3C-SiC, boron atom occupying a carbon lattice site next to a boron atom occupying a carbon lattice site, 3C polytype, charge +1, spin 1/2, about Cs symmetry, nucleus: Si with 2 C at 1.83 to 1.84 Å and 2 B at 1.98 Å, 1.98 Å from the atom with the most spin / r2SCAN on HSE06 geometries (remark: probably depends on the cell's size; the isotropic part lacks core polarization) / Fermi-contact hyperfine coupling a for silicon-29 7.50 MHz / anisotropic HF interaction constant b for ²⁹Si (defined by A∥ = a + 2b) 2.44 MHz
diamond cubic Si (Fd-3m), In on Si's site next to interstitial Cr, charge 0, spin 5/2, about C3v symmetry, nucleus: Si with 4 Si at 2.35 to 2.42 Å and 1 Cr at 2.74 Å, 2.74 Å from the atom with the most spin, mean of 3 alike / r2SCAN on HSE06 geometries (remark: the isotropic part lacks core polarization) / Fermi-contact hyperfine coupling a for silicon-29 3.68 MHz / anisotropic HF interaction constant b for ²⁹Si (defined by A∥ = a + 2b) -1.61 MHz